Calculated properties

formula; system; method; remark; result
wurtzite AlN with B on 8.33% of the cation sites; (0001) film at 0% biaxial strain, one quasi-random Al44B4N48 cell, lowest unconstrained path found for polarization reversal in 48 formula units; r2SCAN+rVV10; -; "saddle-point volume per cation site 20.25 Å^3; lattice parameter ratio c/a of the transition-state structure 1.630; theoretical band-gap energy (at the transition state) 4.52 eV"
HfO2 in the polar orthorhombic Pca2_1 structure with Zr replacing 75% of the cations, the dopants filling adjacent (001) cation planes of the polar phase in turn; stress-free, Zr24Hf8O64 cell, uniform polarization reversal through the tetragonal structure; r2SCAN+rVV10; -; "saddle-point volume per cation site 33.75 Å^3; theoretical band-gap energy (at the transition state) 4.75 eV"
Ti-substituted Hf0.5Zr0.5O2 with the tetragonal P42/nmc structure and an Ti cation fraction of 6.25%; clamped to the polar phase's (001) plane at 0% biaxial strain, in its own lowest orientation, one quasi-random Hf15Zr15Ti2O64 cell; r2SCAN+rVV10; -; "volume per cation site 33.30 Å^3; mean in-plane stress (tensile positive) -0.8 GPa"
w-GaN:Gd with Gd at 8.33% of cation sites; (0001) film at 0% biaxial strain, one quasi-random Ga44Gd4N48 cell, lowest unconstrained path found for polarization reversal in 48 formula units; r2SCAN+rVV10; 4f levels left out; "saddle-point volume per cation site 24.10 Å^3; lattice parameter ratio c/a of the transition-state structure 1.644; theoretical band-gap energy (at the transition state) 2.09 eV"
wurtzite AlN alloyed with La at 25% of cation sites, with La filling contiguous (0001) planes in turn; stress-free, Al36La12N48 cell; r2SCAN+rVV10; -; "volume per cation site 25.22 Å^3; c/a 1.678; mean u parameter 0.3761"
antipolar Pbca phase of HfO2 with 9.38% of anion sites occupied by N and 4.69% of O sites left vacant for charge compensation; stress-free, Hf32O55N6 cell; r2SCAN+rVV10; -; volume per cation site 32.92 Å^3
w-AlN:Lu with Lu at 4.17% of cation sites; stress-free, one quasi-random Al46Lu2N48 cell, lowest unconstrained path found for polarization reversal in 48 formula units; r2SCAN+rVV10; -; "saddle-point volume per cation site 21.59 Å^3; lattice parameter ratio c/a of the transition-state structure 1.614; theoretical band-gap energy (at the transition state) 4.19 eV"
GaN (wurtzite), Mg content 4.17% and Ti content 4.17% of cation sites; stress-free, one quasi-random Ga44Mg2Ti2N48 cell; r2SCAN+rVV10; -; "volume per cation site 22.80 Å^3; c/a 1.623; mean u parameter 0.3774"
layered hexagonal phase of GaN containing calcium at 25% and silicon at 25% of the cation sites, constrained to stay flat; stress-free, one quasi-random Ga24Ca12Si12N48 cell; r2SCAN+rVV10; -; "volume per cation site 24.17 Å^3; c/a 1.426"
polar orthorhombic Hf0.5Zr0.5O2 (space group 29) with cation-site Mg at 3.12% and compensating O vacancies on 1.56% of the O sublattice; (111) film at +1% biaxial strain, one quasi-random Zr16Hf15MgO63 cell; r2SCAN+rVV10; -; "volume per cation site 33.91 Å^3; mean polar displacement of the anions from their fluorite sites 0.263 Å; mean in-plane stress (tensile positive) 3.8 GPa"
P42/nmc tetragonal Hf0.5Zr0.5O2, Sc on 6.25% of cation sites, compensating O vacancies on 1.56% of O sites; clamped to the polar phase's (001) plane at -1% biaxial strain, in its own lowest orientation, one quasi-random Hf15Zr15Sc2O63 cell; r2SCAN+rVV10; -; "volume per cation site 32.87 Å^3; mean in-plane stress (tensile positive) -2.8 GPa"
polar orthorhombic ZrO2 (space group 29) with cation-site Mg at 3.12% and compensating O vacancies on 1.56% of the O sublattice; (111) film at -2% biaxial strain, one quasi-random Zr31MgO63 cell, uniform polarization reversal through the tetragonal structure; r2SCAN+rVV10; -; "saddle-point volume per cation site 33.42 Å^3; theoretical band-gap energy (at the transition state) 4.17 eV"
polar orthorhombic ZrO2 (space group 29) with cation-site Sr at 3.12% and compensating O vacancies on 1.56% of the O sublattice; (111) film at -2% biaxial strain, one quasi-random Zr31SrO63 cell, lowest unconstrained path found for polarization reversal in 32 formula units; r2SCAN+rVV10; -; "saddle-point volume per cation site 33.61 Å^3; theoretical band-gap energy (at the transition state) 4.06 eV"
w-AlN:In with In at 33.3% of cation sites; stress-free, one quasi-random Al32In16N48 cell, lowest unconstrained path found for polarization reversal in 48 formula units; r2SCAN+rVV10; -; "saddle-point volume per cation site 24.42 Å^3; lattice parameter ratio c/a of the transition-state structure 1.643; theoretical band-gap energy (at the transition state) 2.02 eV"
Pca2₁ HfO2 with Lu on 12.5% and Ta on 12.5% of the cation sites; stress-free, one quasi-random Hf24Lu4Ta4O64 cell, uniform polarization reversal with the polar and spacer layers swapping roles; r2SCAN+rVV10; another path to the same state is lower; "saddle-point volume per cation site 35.32 Å^3; theoretical band-gap energy (at the transition state) 4.50 eV"
polar orthorhombic (Pca21) ZrO2 with Ti on 6.25% of the cation sites; clamped to the polar phase's (001) plane at -1% biaxial strain, in its own lowest orientation, one quasi-random Zr30Ti2O64 cell; r2SCAN+rVV10; -; "volume per cation site 33.14 Å^3; mean in-plane stress (tensile positive) -4.5 GPa"
polar orthorhombic Hf0.5Zr0.5O2 (space group 29) with a cation-site Si fraction of 6.25%; (111) film at 0% biaxial strain, one quasi-random Hf15Zr15Si2O64 cell, lowest unconstrained path found for polarization reversal in 32 formula units; r2SCAN+rVV10; -; "saddle-point volume per cation site 33.41 Å^3; theoretical band-gap energy (at the transition state) 4.58 eV"
AlN (wurtzite), Zn content 4.17% and Hf content 4.17% of cation sites; stress-free, one quasi-random Al44Zn2Hf2N48 cell, lowest unconstrained path found for polarization reversal in 48 formula units; r2SCAN+rVV10; -; "saddle-point volume per cation site 21.61 Å^3; lattice parameter ratio c/a of the transition-state structure 1.615; theoretical band-gap energy (at the transition state) 3.70 eV"
w-ZnO:Mg with Mg at 50% of cation sites; (0001) film at -1% biaxial strain, one quasi-random Zn24Mg24O48 cell, lowest unconstrained path found for polarization reversal in 48 formula units; r2SCAN+rVV10; -; "saddle-point volume per cation site 23.66 Å^3; lattice parameter ratio c/a of the transition-state structure 1.645; theoretical band-gap energy (at the transition state) 2.39 eV"
In/Ta co-doped orthorhombic Pbcn Hf0.5Zr0.5O2 with 3.12% In and 3.12% Ta on the cation sites; stress-free, one quasi-random Hf15Zr15InTaO64 cell; r2SCAN+rVV10; -; volume per cation site 36.63 Å^3
indium-doped zinc blende Al0.83Sc0.17N, 8.33 at.% on the cation sublattice; stress-free, one quasi-random Al36Sc8In4N48 cell; r2SCAN+rVV10; -; volume per cation site 22.74 Å^3
w-GaN:B with B at 4.17% of cation sites; (0001) film at -1% biaxial strain, one quasi-random Ga46B2N48 cell, lowest unconstrained path found for polarization reversal in 48 formula units; r2SCAN+rVV10; -; "saddle-point volume per cation site 22.18 Å^3; lattice parameter ratio c/a of the transition-state structure 1.688; theoretical band-gap energy (at the transition state) 2.50 eV"
Pca2₁ Hf0.5Zr0.5O2 with Y on 12.5% and Nb on 12.5% of the cation sites; stress-free, one quasi-random Hf12Zr12Y4Nb4O64 cell, uniform polarization reversal through the tetragonal structure; r2SCAN+rVV10; -; "saddle-point volume per cation site 34.02 Å^3; theoretical band-gap energy (at the transition state) 3.60 eV"
o-HfO2:Zr (Pca2₁, 50% of cations) with the dopants filling successive neighbouring cation planes stacked along [100]; stress-free, Hf16Zr16O64 cell, lowest unconstrained path found for polarization reversal in 32 formula units; r2SCAN+rVV10; -; "saddle-point volume per cation site 33.17 Å^3; theoretical band-gap energy (at the transition state) 4.44 eV"
w-AlN:Gd with Gd at 33.3% of cation sites; (0001) film at +1% biaxial strain, one quasi-random Al32Gd16N48 cell, uniform polarization reversal through the layered hexagonal structure; r2SCAN+rVV10; 4f levels left out; "saddle-point volume per cation site 24.70 Å^3; lattice parameter ratio c/a of the transition-state structure 1.473; theoretical band-gap energy (at the transition state) 1.74 eV"
polar orthorhombic Hf0.5Zr0.5O2 (space group 29) with cation-site Ca at 3.12% and compensating O vacancies on 1.56% of the O sublattice; (111) film at -1% biaxial strain, one quasi-random Zr16Hf15CaO63 cell; r2SCAN+rVV10; -; "volume per cation site 33.32 Å^3; mean polar displacement of the anions from their fluorite sites 0.280 Å; mean in-plane stress (tensile positive) -3.7 GPa"
polar orthorhombic (Pca21) Hf0.5Zr0.5O2; (101) film at -2% biaxial strain, one quasi-random Hf16Zr16O64 cell; r2SCAN+rVV10; -; "volume per cation site 32.74 Å^3; mean polar displacement of the anions from their fluorite sites 0.303 Å; mean in-plane stress (tensile positive) -8.5 GPa"
rock salt AlN with In on 8.33% of the cation sites; stress-free, one quasi-random Al44In4N48 cell; r2SCAN+rVV10; -; volume per cation site 17.22 Å^3
AlN:Lu (16.7 cat%), layered hexagonal structure with the layers fixed flat; clamped to the wurtzite phase's (0001) plane at -2% biaxial strain, one quasi-random Al40Lu8N48 cell; r2SCAN+rVV10; -; "volume per cation site 20.17 Å^3; c/a 1.500; mean in-plane stress (tensile positive) -40.9 GPa"
polar orthorhombic HfO2 (space group 29) with a cation-site Ti fraction of 25%; stress-free, one quasi-random Hf24Ti8O64 cell, uniform polarization reversal with oxygen crossing the cation planes, through Pbcm; r2SCAN+rVV10; -; "saddle-point volume per cation site 31.29 Å^3; theoretical band-gap energy (at the transition state) 3.13 eV"
nonpolar Pbcn phase of Hf0.5Zr0.5O2 with 3.12% cation-site Gd and 1.56% anion-site F substitution; stress-free, one quasi-random Zr16Hf15GdO63F cell; r2SCAN+rVV10; -; volume per cation site 36.73 Å^3
non-polar orthorhombic (Pbcn) HfO2 with Co on 3.12% of the cation sites and compensating vacancies on 1.56% of the O sites; stress-free, one quasi-random Hf31CoO63 cell; r2SCAN+rVV10; -; "volume per cation site 36.35 Å^3; net spin magnetization per simulation cell (FM initial moments) 3 Bohr magnetons"